Simulation summary

- boron nitride, sheet: MS2 electron affinity 0.98 eV
- rhombohedral MgZnSn2O6 (space group R3), Al_Zn center, 1 of 4 replaced: r2SCAN computed widest gap in the density of states around EF 2.548 eV, computed E_LUMO − E_HOMO 0.000 eV
- trigonal Cd2SeTe (space group P3m1), neutral Te_Se center, 36-atom supercell, elemental reference states: LAK (remark: doubtful: it includes the strain energy of another functional's geometry) formation enthalpy 0.48 eV
- Zr2S2SeTe (space group Pm): PBE+D3(BJ) lattice parameter a 6.111 Å, b-axis lattice constant 3.713 Å, c lattice constant 6.450 Å, ρ_calc 5.141 g cm⁻³, mean NN distance 2.628 Å, conventional unit-cell parameter β 90.12 deg